Within r2SCAN meta-GGA, Fe5MnGe3 [P-31m, no. 162] (remark: the magnetic order is undecided) is found to have a magnetization M of 1.3 μB/atom.
Within DFT (PBEsol), Ni16La7 [I-42m, no. 121] is found to have a formation enthalpy of -0.3 eV/atom.
SnSi9 [C2/m, no. 12] was studied in r2SCAN meta-GGA, where its shear modulus G equals 62 GPa and its E-modulus equals 150 GPa.
TiBa4O6 [I4/mmm, no. 139] was studied in r2SCAN meta-GGA, where its volume equals 18 Å3/atom.
Within RPA, on RPBE's structures, the (001) surface of Ag3MgAu6Al2O6 [Cm] (sites: 2) is found to have an adsorption energy of CO in the random phase approximation of -1.24 eV.
AlCoW6Ta2 [P2/m, no. 10] was studied in r2SCAN meta-GGA, where its shear modulus G equals 119 GPa and its E-modulus equals 309 GPa.
Within r2SCAN meta-GGA, Ga2Ba2O5 [Imma, no. 74] is found to have a formation enthalpy of -2.5 eV/atom.
NbLiSeS [Pnma, no. 62] was studied in the study of doping limits (r²SCAN+rVV10, against HSE06's band edges), where its depth of the n-type pinning level below the bottom of the conduction band equals 0.64 eV and its p-type doping limit above the VBM equals -1.97 eV.